| Formula | Case | Functional | Remark | Long-range migration enthalpy Em from the ground-state site, q = +2 [eV] |
|---|---|---|---|---|
| V_O in low-density a-InGaZnO4 (5.24 g/cm³) | 168-atom supercell, sample 7 | DFT-r2SCAN | a learned potential made the glass; not checked against measurements; corrected for the glass's own relaxation; a lower path may be missing | 1.49 |